## Ta3Si in P1, Nb substituting for Ta (4-fold site), 1 in 24
DFT-r2SCAN results
substitution energy: -0.04 eV

## 6H-BaFeO3, Ca substitutional on Ba (Ca_Ba) (site 2 of 2), 1 out of 6
r2SCAN+rVV10 results
remark: doubtful: it includes the strain energy of another functional's geometry
substitution energy: 0.62 eV

## tetragonal Mn2B in No. 140, Co substitutional on Mn (Co_Mn), 1 out of 16
DFT-PBEsol results
remark: doubtful
net spin moment of the cell: 1.552 μB

## cubic RuFeRhGa in No. 216, (110) face, thickness t = 4.2 Å
DFT-HSE06 results
calculated band gap: 0.00 eV

## tetragonal ScFe2Al4 in No. 139, neutral vacant Sc site (Vac_Sc), 28 atoms per supercell, pure elements as reference
SCAN+rVV10 results
remark: doubtful: it includes the strain energy of another functional's geometry
formation energy: 0.94 eV

## BaBi2 in I41/amd
MACE-MPA-0 (machine-learned potential) results
elastic constant C44: 7.44 GPa
Poisson's ratio (Hill average): 0.430
longitudinal speed of sound in a polycrystal: 2.212 km/s
transverse speed of sound in a polycrystal: 0.773 km/s
elastic Debye temperature: 78.22 K

## NiAu2Sn4 in C2/m, (110) surface, 7.7 Å film
GAM results
density of states within about 0.2 eV of the Fermi level: 0.488 states/eV per atom

## tetragonal Ti2Ru in No. 139
vdW-DF-cx results
density of states within about 0.2 eV of the Fermi level: 1.018 states/eV per atom
mean Fermi velocity: 2.928 10⁵ m/s